When P hopping along Si⁰-Si¹⁺-O at a thick Si(001)/SiO2 interface, model G (entry 26: Si-Si 2.33 Å, Si-O-Si 137°) is calculated with HSE, the final-state energy relative to the initial state of the hop is -0.910 eV. We ran r²SCAN (VASP, on a learned potential's structure) on Ge hopping along O-Si⁴⁺-O at a Si(001)/SiO2 interface, model A (around 19: Si-O-Si 144° and 155°) and found that its final-state energy relative to the initial state of the hop is 1.13 eV. We ran HSE on the Si⁰ → Si³⁺ → O diffusion pathway of B at the Si(110)/SiO<sub>2</sub> interface (model E, entry 6, Si–Si = 2.39 Å, Si–O–Si = 125°, charge state +1) and found that its final-state energy relative to the initial state of the hop is -0.510 eV. When sodium moving across linkage 15 (Si²⁺-O-Si⁴⁺, bond angle of 142 degrees) at the interface between Si(001) and SiO<sub>2</sub> (model A, system charge +1) is calculated with HSE06 (VASP, on a learned potential's structure, mesh: 2), the final-state energy relative to the initial state of the hop is 1.06 eV.